DFT results

When a Ga atom (in C2H6Ga; bonded to 2 C, and to Ge of the surface) of the adsorbed product of the step Ge-H* + GaMe3 → Ge-GaMe2* + CH4 on Ge(100)-(2×1) with the dangling bond of every dimer atom saturated by one H (adsorbed at an areal density of 0.78/nm²) is calculated with r²SCAN+rVV10 (remark: the product may have lower forms), the bonded Ga–C distance is 1.96 Å, the length of the Ga-Ge bond to the substrate is 2.45 Å and the height h above the top non-H atom of the adsorbate-free slab is 2.0 Å.